When AgRhS2 (R3m) is calculated with r2SCAN+D4, the net magnetization is 0.00 Bohr magnetons per atom.

We ran r2SCAN+rVV10 on Li2BaAs (Pmmn) and found that its net magnetization is 0.00 Bohr magnetons per atom.

We ran r2SCAN on NdPdGa3 (I-4m2) (remark: 4f moments left out) and found that its net magnetization is 0.00 Bohr magnetons per atom.

When Zr5CuSn3 (P6_3/mcm) is calculated with r2SCAN, the net magnetization is 0.00 Bohr magnetons per atom.

When ZrCoSi3 (Cmmm) is calculated with r2SCAN, the net magnetization is 0.00 Bohr magnetons per atom.

When Rb2Se3 (Cmc2_1) is calculated with r2SCAN+rVV10, the net magnetization is 0.00 Bohr magnetons per atom.

When Ag2SnTe2Se (Cmc21) is calculated with r2SCANh, the net magnetization is 0.00 Bohr magnetons per atom.

We ran r2SCAN on Al7W12MoO48 (P1) (remark: the magnetic order is undecided) and found that its net magnetization is 0.04 Bohr magnetons per atom.